| crystal | case | theory | remark | valence band maximum of the slab's upper half relative to vacuum [eV] |
|---|---|---|---|---|
| diamond(111), with one H on each top C atom, after replacing 13.7 H per nm² by F | 0.88 nm² cell | r2SCAN+rVV10 | this method missed its lab check on level shifts | -7.36 |